{"compound": "V6CrGe", "space_group": "P-3", "method": "r²SCAN", "density of states within about 0.4 eV of the Fermi level [states/eV per atom]": 0.991, "energy relative to the Pm-3 order [meV/atom]": -7.994}
{"compound": "ScGe3", "space_group": "P63/mmc", "method": "GGA-PBEsol", "formation energy [eV per atom]": -0.34}
{"compound": "Cu2ZnSnS2Se2", "space_group": "P1", "system": "P1 order with 50% unlike pairs", "method": "GGA-PBEsol", "formation energy [eV per atom]": -0.42}
{"compound": "Ta2NbGa2", "space_group": "P4/mbm", "method": "GGA-PBEsol", "elastic constant C33 [GPa]": 293.7, "elastic constant C44 [GPa]": 145.1, "Poisson's ratio (Hill average)": 0.254, "longitudinal speed of sound in a polycrystal [km/s]": 5.349, "transverse speed of sound in a polycrystal [km/s]": 3.072, "elastic Debye temperature [K]": 400.9}
{"compound": "AuSb3O6", "space_group": "P2/m", "system": "on the lattice of AuBi3O6", "method": "r²SCAN", "shear modulus (Hill average) [GPa]": 22.48, "Young's modulus (Hill average) [GPa]": 61.10, "Poisson's ratio (Hill average)": 0.359, "longitudinal speed of sound in a polycrystal [km/s]": 3.804, "transverse speed of sound in a polycrystal [km/s]": 1.785}
{"compound": "WMoO6", "system": "sheet, -0.8% biaxial strain in its plane", "method": "TASK", "remark": "doubtful", "electron affinity [eV]": 6.67}
{"compound": "LiLuO2", "space_group": "I41/amd", "method": "GGA-PBEsol", "mean electron effective mass [electron masses]": 0.42}
{"compound": "LiGeP", "space_group": "R3m", "method": "TPSS", "mean electron effective mass [electron masses]": 0.29}
{"compound": "Yb2Eu2Bi2O", "space_group": "I4/mmm", "system": "+4.5% biaxial strain in the (001) plane", "method": "GGA-PBEsol", "remark": "4f moments left out", "spin polarisation near the Fermi level [%]": 98.27, "largest spin moment on one atom [μB]": 6.626, "energy relative to the unstrained cell [meV/atom]": 35.16, "mean in-plane stress, positive in tension [GPa]": 4.565}
{"compound": "Al2Se3", "space_group": "I41md", "method": "WC", "mean electron effective mass [electron masses]": 0.30}
{"compound": "RuCo6", "space_group": "C2/m", "system": "+0.5% biaxial strain in the (100) plane", "method": "GGA-PBEsol", "longest distance from Co to its first shell of neighbours [Å]": 2.541, "strain normal to the (100) plane [%]": -0.430}
{"compound": "Ti3NbRu3Co", "space_group": "P4mm", "method": "MACE-MPA-0 (machine-learned potential)", "elastic constant C44 [GPa]": 56.72, "Poisson's ratio (Hill average)": 0.354, "longitudinal speed of sound in a polycrystal [km/s]": 5.980, "transverse speed of sound in a polycrystal [km/s]": 2.841, "elastic Debye temperature [K]": 388.9}
{"compound": "β-InSe", "system": "started as P63/mmc", "method": "HSE06+D3(BJ)", "remark": "doubtful: it includes the strain energy of another functional's geometry", "formation energy [eV per atom]": -0.59, "experiment": "InSe (phase not stated): formation enthalpy -118 kJ/mol (powder, 298.15 K, uncertainty 13 kJ/mol, auxiliary data not documented, oxygen combustion calorimetry)"}
{"compound": "Zr4NbN4", "space_group": "I4/m", "method": "PBEsol+DMFT", "largest lasting moment of a d shell in the paramagnet [μB]": 0.129, "largest instantaneous moment of a d shell [μB]": 1.663, "mass enhancement of the quasiparticles": 1.052}
{"compound": "high-pressure clinoenstatite (MgSiO3)", "space_group": "C2/c", "system": "+2% biaxial strain in the (100) plane", "method": "revTPSS", "median energy of the optical transitions [eV]": 12.46}
{"compound": "Ti2GaN MAX phase", "system": "+2.25% uniaxial strain along [0001]", "method": "r²SCAN", "lattice constant a [Å]": 2.981, "lattice constant c [Å]": 13.55, "density [g/cm³]": 5.715, "mean distance to the nearest neighbour [Å]": 2.263, "shortest distance from N to its first shell of neighbours [Å]": 2.082, "longest distance from N to its first shell of neighbours [Å]": 2.082, "experiment": "unstrained Ti2GaN (P63/mmc): a = 3, c = 13.3 Å; unstrained Ti2GaN (hexagonal, P63/mmc): density 5.75 g/cm³ (calculated from lattice parameters)"}
{"compound": "In6N3PAs2", "space_group": "P3m1", "system": "P3m1 order with 33% unlike pairs", "method": "r²SCAN", "volume [Å³ per atom]": 21.1}
{"compound": "ordered Ta0.5Nb2.5Co2Ni", "space_group": "Imm2", "method": "PET-OMat-S (machine-learned potential)", "lowest optical phonon at the zone centre (negative if imaginary) [cm⁻¹]": -56.27}
{"compound": "Pu2O2S", "space_group": "P-3m1", "system": "+2.4% uniaxial strain along [0001], other dimensions held", "method": "optB88-vdW+U", "net magnetic moment [μB per atom]": 2.00}
{"compound": "AgCu2SbTe4", "space_group": "I-42m", "method": "HSE", "remark": "doubtful", "theoretical band gap [eV]": 0.30}
{"compound": "HfFe3PtNi", "space_group": "Pmm2", "system": "at 2.5 GPa", "method": "GGA-PBEsol", "density of states within about 0.2 eV of the Fermi level [states/eV per atom]": 0.972, "spin polarisation near the Fermi level [%]": -44.41, "largest spin moment on one atom [μB]": 2.585}
{"compound": "FePt3Cd2", "space_group": "P4/mmm", "system": "on the lattice of FePt3Zn2", "method": "HSE12s", "theoretical band gap [eV]": 0.00}
{"compound": "AlN", "space_group": "Fm-3m", "system": "-2% uniaxial strain along [110]", "method": "DFT-LDA", "hole mass (harmonic mean over directions) [m_e]": 0.609, "energy relative to the unstrained cell [meV/atom]": 6.254, "uniaxial stress, positive in tension [GPa]": -12.76}
{"compound": "ScPtCo2", "space_group": "P4/mmm", "method": "r²SCAN+SOC", "density of states within about 0.2 eV of the Fermi level [states/eV per atom]": 0.478, "largest spin moment on one atom [μB]": 1.660, "largest orbital moment on one atom, in size [μB]": 0.056}
{"compound": "CrCoF6", "space_group": "R-3", "method": "WC", "density of states within about 0.2 eV of the Fermi level [states/eV per atom]": 0.704, "spin polarisation near the Fermi level [%]": -100, "largest spin moment on one atom [μB]": 2.881}
{"compound": "TiCuAgF8", "space_group": "P3m1", "system": "at 12 GPa", "method": "GGA-PBEsol", "remark": "doubtful", "density of states within about 0.4 eV of the Fermi level [states/eV per atom]": 0.557, "largest spin moment on one atom [μB]": 0.160}
{"compound": "ordered In0.5Ga0.5S0.5Se0.5", "system": "2D sheet", "method": "HSE06@PBE", "theoretical smallest direct gap [eV]": 3.029}
{"compound": "Cd5HgSSe5", "space_group": "P3m1", "method": "PET-MAD-S 1.6 (machine-learned potential)", "formation energy [eV per atom]": -0.67}
{"compound": "ordered ZrS0.5Se1.5", "system": "2D sheet", "method": "rSCAN", "electron affinity [eV]": 5.23}
{"compound": "CuZnHgBSe4", "space_group": "I-4", "system": "-0.5% uniaxial strain along [100]", "method": "HSE", "theoretical band gap [eV]": 1.33}
{"compound": "Sc2Ni2Zn", "space_group": "Immm", "method": "r²SCAN", "lattice constant a [Å]": 4.080, "lattice constant b [Å]": 5.151, "lattice constant c [Å]": 7.472, "density [g/cm³]": 5.767, "mean distance to the nearest neighbour [Å]": 2.481, "shortest distance from Ni to its first shell of neighbours [Å]": 2.348}
{"compound": "BaBiAsO6", "space_group": "P312", "method": "r²SCAN", "shear modulus (Hill average) [GPa]": 40.11, "Young's modulus (Hill average) [GPa]": 105.5, "elastic constant C11 [GPa]": 198.8, "elastic constant C12 [GPa]": 101.4, "elastic constant C13 [GPa]": 50.62}